AgTaO3 with the perovskite structure, stress-free, space group R-3c, pseudocubic axes a ≤ b ≤ c, single domain at 0 K and fixed strain
functional: r2SCAN+rVV10 with PBEsol's Born charges and ε∞
remark: this method missed its lab check; the soft mode is very sensitive to the pseudopotentials
permittivity between fields of ±1 MV/cm (along c): 154
polarization induced by 1 MV/cm (along c): 13.54 μC/cm²
energy density stored at 1 MV/cm (along c): 5.75 J/cm³

surface-hydroxylated (0001) α-Al2O3 (areal density of bridging OH = 15.3 nm⁻²), Cl atom (in Cl2Hf; bonded to Hf) of the adsorbed product of the step O-H* + O-HfCl3* → (O)2HfCl2* + HCl (earlier: HfCl4 binds at O-H and loses Cl as HCl), coverage 0.73 per nm²
functional: r2SCAN+rVV10
remark: the product may have lower forms
bond length Cl-Hf: 2.41 Å
height above the adsorbate-free surface's top heavy atom: 3.0 Å